First-principles data

According to r2SCAN, monoclinic CaMg5S6 (C2/m) (at T = 300 K) has a cutoff frequency for 50% of the phonon heat transport in 100 nm grains of 119 cm^-1 and a cutoff frequency for 90% of the phonon heat transport in 100 nm grains of 251 cm^-1.
At the r²SCAN+U level, Mg2Ni2Ta2O9 (P-3c1) (at 600 K) shows a cutoff frequency for 50% of the phonon heat transport in 100 nm grains of 69 cm^-1 and a cutoff frequency for 90% of the phonon heat transport in 100 nm grains of 172 cm^-1.